Computed values

hydroxylated monoclinic ZrO2(-111), with 4.5 bridging OH per nm², reaction C4H12NOSi* + H2O → C4H13NOSi + OH* at a full inhibitor layer of bis(dimethylamino)dimethylsilane (bound by SiMe2(NMe2)2 + H* → SiC4H12N* + C2H7N; 2.3 per nm²), 1.33 nm² cell, gas at 10 Pa; transition-state theory on r2SCAN+rVV10 (remark: this method missed its lab check on layers' densities and losses); −kB d ln k_des/d(1/T) of the gaseous product at 250 °C: 1.29 eV; log10 of the product desorption prefactor in s⁻¹ (250 °C): 17.9; base-10 logarithm of the product desorption rate constant in s⁻¹ at 250 °C: 5.5
amorphous SiO2 with 4.1×10¹⁴ OH/cm², reaction O-H* + Hf(MeCp)2Me2 → O-Hf(MeCp)2Me* + CH4 (Hf(MeCp)2Me2 = dimethylbis(methylcyclopentadienyl)hafnium), 1.45 nm² supercell, gas pressure 10 Pa; transition-state theory on r2SCAN+rVV10 (remark: not checked against measurements; one patch of a glass that a learned potential made; the slab has a lower form); −kB d ln k_des/d(1/T) of the gaseous product at 250 °C: 0.06 eV; log10 of the product desorption prefactor in s⁻¹ (250 °C): 13.0; base-10 logarithm of the product desorption rate constant in s⁻¹ at 250 °C: 12.4
a-Si3N4 with 4.3 NH2/nm² and 4.3 NH/nm², reaction N-H* + MoOF4 → N-MoOF3* + HF at a full inhibitor layer of acetylacetone (enol) (bound by Hacac + NH2* → C5H7O2* + NH3; 3.4 per nm²), 1.16 nm² supercell, gas pressure 10 Pa; transition-state theory on HSE06-D3(BJ)//r2SCAN+rVV10 (remark: not checked against measurements; its edge-sharing tetrahedra may be unusually reactive; one patch of a glass that a learned potential made; the slab has a lower form; with estimated vibrations); −kB d ln k_des/d(1/T) of the gaseous product at 400 °C: 0.19 eV; base-10 logarithm of the product desorption rate constant in s⁻¹ at 400 °C: 12.8
monoclinic HfO2(001) (aminated, bridging NH2: 3.8 nm⁻², bridging OH: 3.8 nm⁻²), reaction NH2* + BuSH → SBu* + NH3 (BuSH = butanethiol), 1.06 nm² supercell, gas pressure 10 Pa; transition-state theory on rev-vdW-DF2//r2SCAN+rVV10 (remark: not checked against measurements; the slab has a lower form); −kB d ln k_des/d(1/T) of the gaseous product at 250 °C: 0.37 eV; base-10 logarithm of the product desorption rate constant in s⁻¹ at 250 °C: 12.7
amorphous TiO2 with 4.1×10¹⁴ OH/cm², reaction O-H* + MoOCl4 → O-MoOCl3* + HCl, 1.46 nm² supercell, gas pressure 10 Pa; transition-state theory on HSE06-D3(BJ)//r2SCAN+rVV10 (remark: not checked against measurements; one patch of a glass that a learned potential made; with estimated vibrations); −kB d ln k_des/d(1/T) of the gaseous product at 250 °C: 0.39 eV; base-10 logarithm of the product desorption rate constant in s⁻¹ at 250 °C: 12.2
amorphous WO3, OH coverage 4.1 nm⁻² (native WOx model), reaction O-H* + MoO2Cl2 → O-MoO2Cl* + HCl at a full inhibitor layer of bis(dimethylamino)dimethylsilane (bound by SiMe2(NMe2)2 + 2 H* → SiC4H13N* + C2H7N; 2.0 per nm²), less one molecule per cell,, 1.46 nm² supercell, gas pressure 10 Pa; transition-state theory on optB88-vdW//r2SCAN+rVV10 (remark: not checked against measurements; one patch of a glass that a learned potential made; with estimated vibrations); −kB d ln k_des/d(1/T) of the gaseous product at 400 °C: 0.52 eV; base-10 logarithm of the product desorption rate constant in s⁻¹ at 400 °C: 11.9
amorphous Ta2O5 with 4.7×10¹⁴ OH/cm², reaction [C2H5O]* + MoCl5 → Cl* + [C2H5O]MoCl4 at a full inhibitor layer of ethanol (bound by EtOH + OH* → C2H5O* + H2O; 4.7 per nm²), less one molecule per cell,, 1.27 nm² supercell, gas pressure 10 Pa; transition-state theory on optB88-vdW//r2SCAN+rVV10 (remark: not checked against measurements; in the adsorbed product the ligand only bridges to the surface; one patch of a glass that a learned potential made; the separated products may be too high; the slab has a lower form; with estimated vibrations); −kB d ln k_des/d(1/T) of the gaseous product at 400 °C: 0.99 eV; base-10 logarithm of the product desorption rate constant in s⁻¹ at 400 °C: 11.0
pristine Ru(0001), reaction C4H9S* + H2O → BuSH + OH* at a full inhibitor layer of butanethiol (bound by BuSH → C4H9S* + ½ H2; 5.7 per nm²), 1.57 nm² supercell, gas pressure 10 Pa; transition-state theory on r2SCAN+rVV10 (remark: this method missed its lab check on layers' densities and losses); −kB d ln k_des/d(1/T) of the gaseous product at 250 °C: 1.19 eV; log10 of the product desorption prefactor in s⁻¹ (250 °C): 19.3; base-10 logarithm of the product desorption rate constant in s⁻¹ at 250 °C: 7.8
AlN(0001) with 75% of the surface Al atoms bearing NH2 and 25% bearing NH3, reaction N-H* + MoCl5 → N-MoCl4* + HCl, 1.00 nm² supercell, gas pressure 10 Pa; transition-state theory on r2SCAN+rVV10 (remark: not checked against measurements; other bonds change too; the polar slab has an unscreened field); −kB d ln k_des/d(1/T) of the gaseous product at 250 °C: 0.36 eV; log10 of the product desorption prefactor in s⁻¹ (250 °C): 14.5; base-10 logarithm of the product desorption rate constant in s⁻¹ at 250 °C: 11.1
amorphous Al2O3 with 7.2 OH per nm², reaction O-H* + SiPh(OMe)3 → O-SiPh(OMe)2* + MeOH (SiPh(OMe)3 = trimethoxy(phenyl)silane), 2.22 nm² cell, gas at 10 Pa; transition-state theory on r2SCAN+rVV10 (remark: not checked against measurements; one patch of a glass that a learned potential made; the slab has a lower form; with estimated vibrations); −kB d ln k_des/d(1/T) of the gaseous product at 250 °C: 0.71 eV; log10 of the product desorption prefactor in s⁻¹ (250 °C): 16.6; base-10 logarithm of the product desorption rate constant in s⁻¹ at 250 °C: 9.8
Cu2O(100) with a bridging OH density of 5.6 nm⁻², as a model of the native oxide on Cu, reaction O-H* + MoO2Br2 → O-MoO2Br* + HBr, 1.43 nm² supercell, gas pressure 10 Pa; transition-state theory on HSE06-D3(BJ)//r2SCAN+rVV10 (remark: not checked against measurements); −kB d ln k_des/d(1/T) of the gaseous product at 250 °C: 0.45 eV; base-10 logarithm of the product desorption rate constant in s⁻¹ at 250 °C: 10.6
Si(100)-(2×1) with two H per dimer, one on each dimer atom, reaction Si-H* + HfCp2Me2 → Si-Hf(C5H5)2Me* + CH4 (HfCp2Me2 = bis(cyclopentadienyl)dimethylhafnium), 1.18 nm² supercell, gas pressure 10 Pa; transition-state theory on HSE06-D3(BJ)//r2SCAN+rVV10 (remark: not checked against measurements); −kB d ln k_des/d(1/T) of the gaseous product at 250 °C: 0.11 eV; base-10 logarithm of the product desorption rate constant in s⁻¹ at 250 °C: 11.5
Si0.5Ge0.5(100), with OH on each dimer's Si and H on its Ge, on alternate sides of the row, reaction OH* + BuSH → SBu* + H2O (BuSH = butanethiol), 1.22 nm² supercell, gas pressure 10 Pa; transition-state theory on rev-vdW-DF2//r2SCAN+rVV10 (remark: not checked against measurements; one random arrangement of the alloy; with estimated vibrations); −kB d ln k_des/d(1/T) of the gaseous product at 250 °C: 0.37 eV; base-10 logarithm of the product desorption rate constant in s⁻¹ at 250 °C: 13.0